the manganese iron zinc nitride Mn4FeZnN2 (space group #187) was studied in r²SCAN, where its 11 component of the elastic stiffness tensor in Voigt notation equals 219 GPa, its 12 component of the elastic stiffness tensor in Voigt notation equals 45.8 GPa, its 13 component of the elastic stiffness tensor in Voigt notation equals 48.4 GPa, its 33 component of the elastic stiffness tensor in Voigt notation equals 239 GPa and its 44 component of the elastic stiffness tensor in Voigt notation equals 85.0 GPa.
Within r²SCAN, Ba5TaN4F2 (space group Amm2) is found to have a 44 component of the elastic stiffness tensor in Voigt notation of 15.3 GPa, a 55 component of the elastic stiffness tensor in Voigt notation of 21.7 GPa and a 66 component of the elastic stiffness tensor in Voigt notation of 23.7 GPa.
Within r²SCAN, ordered TaGa1.5Al0.5 (space group #12) is found to have a 46 component of the elastic stiffness tensor in Voigt notation of 5.0 GPa.
NaAcC2O6 (space group #26) was studied in r²SCAN, where its 11 component of the elastic stiffness tensor in Voigt notation equals 154 GPa, its 12 component of the elastic stiffness tensor in Voigt notation equals 27.0 GPa, its 13 component of the elastic stiffness tensor in Voigt notation equals 49.8 GPa, its 22 component of the elastic stiffness tensor in Voigt notation equals 124 GPa, its 23 component of the elastic stiffness tensor in Voigt notation equals 52.7 GPa and its 33 component of the elastic stiffness tensor in Voigt notation equals 94.9 GPa.
melilite-type MgSr2Ge2O7 was studied in r²SCAN, where its 11 component of the elastic stiffness tensor in Voigt notation equals 139 GPa, its 12 component of the elastic stiffness tensor in Voigt notation equals 65.2 GPa, its 13 component of the elastic stiffness tensor in Voigt notation equals 52.0 GPa, its 33 component of the elastic stiffness tensor in Voigt notation equals 139 GPa, its 44 component of the elastic stiffness tensor in Voigt notation equals 32.8 GPa and its 66 component of the elastic stiffness tensor in Voigt notation equals 50.0 GPa.
Within r²SCAN, Ba2NiSn6 intermetallic (space group #164) is found to have a 11 component of the elastic stiffness tensor in Voigt notation of 46.2 GPa, a 12 component of the elastic stiffness tensor in Voigt notation of 16.8 GPa, a 13 component of the elastic stiffness tensor in Voigt notation of 22.4 GPa, a 33 component of the elastic stiffness tensor in Voigt notation of 90.3 GPa, a 44 component of the elastic stiffness tensor in Voigt notation of 21.2 GPa and a 14 component of the elastic stiffness tensor in Voigt notation of 1.1 GPa.
Within r²SCAN+rVV10, Cs3GeSe3 (space group C2/c) is found to have a 11 component of the elastic stiffness tensor in Voigt notation of 34.7 GPa, a 12 component of the elastic stiffness tensor in Voigt notation of 10.1 GPa, a 13 component of the elastic stiffness tensor in Voigt notation of 10.5 GPa, a 22 component of the elastic stiffness tensor in Voigt notation of 27.6 GPa, a 23 component of the elastic stiffness tensor in Voigt notation of 4.4 GPa and a 33 component of the elastic stiffness tensor in Voigt notation of 26.4 GPa.
Sc4Mg3Ni intermetallic (space group #123) was studied in r²SCAN, where its 11 component of the elastic stiffness tensor in Voigt notation equals 109 GPa, its 12 component of the elastic stiffness tensor in Voigt notation equals 25.4 GPa, its 13 component of the elastic stiffness tensor in Voigt notation equals 49.4 GPa, its 33 component of the elastic stiffness tensor in Voigt notation equals 66.1 GPa, its 44 component of the elastic stiffness tensor in Voigt notation equals 51.2 GPa and its 66 component of the elastic stiffness tensor in Voigt notation equals 21.4 GPa.
Within r²SCAN, Mg8Rh2Cu intermetallic (space group #12) is found to have a 11 component of the elastic stiffness tensor in Voigt notation of 102 GPa, a 12 component of the elastic stiffness tensor in Voigt notation of 41.6 GPa, a 13 component of the elastic stiffness tensor in Voigt notation of 36.9 GPa, a 22 component of the elastic stiffness tensor in Voigt notation of 108 GPa, a 23 component of the elastic stiffness tensor in Voigt notation of 48.5 GPa and a 33 component of the elastic stiffness tensor in Voigt notation of 113 GPa.
Within r²SCAN, K3HSe2O8 (space group C2/c) is found to have a 46 component of the elastic stiffness tensor in Voigt notation of 3.8 GPa.
NbRhPt4 intermetallic (space group #65) was studied in r²SCAN, where its 44 component of the elastic stiffness tensor in Voigt notation equals 103 GPa, its 55 component of the elastic stiffness tensor in Voigt notation equals 135 GPa and its 66 component of the elastic stiffness tensor in Voigt notation equals 114 GPa.
Ca8P2N3 (space group #12) was studied in r²SCAN, where its 11 component of the elastic stiffness tensor in Voigt notation equals 109 GPa, its 12 component of the elastic stiffness tensor in Voigt notation equals 20.6 GPa, its 13 component of the elastic stiffness tensor in Voigt notation equals 31.0 GPa, its 22 component of the elastic stiffness tensor in Voigt notation equals 83.2 GPa, its 23 component of the elastic stiffness tensor in Voigt notation equals 39.3 GPa and its 33 component of the elastic stiffness tensor in Voigt notation equals 88.5 GPa.